Calculated properties

With optB88-vdW//rev-vdW-DF2, we obtain for ScCp2Cl adsorbed on Sc/Si-terminated ScSi(010) (axes c < a < b) (remark: the same calculation in rev-vdW-DF2 missed its lab check on binding energies) a harmonic free energy of adsorption at 10 Pa and 200 °C of -1.17 eV, a harmonic free energy of adsorption at 10 Pa and 300 °C of -0.88 eV and a harmonic free energy of adsorption at 10 Pa and 400 °C of -0.59 eV.

Calculations on IrOBr⁻(g) → IrO(g) + Br⁻(g) with ωB97M-V//ωB97X-D3(BJ) (remark: not checked against measurements; unsure, as CCSD(T) disagrees; a ground state's spin is unsure) yield a ΔE of dissociation at 0 K of 2.81 eV.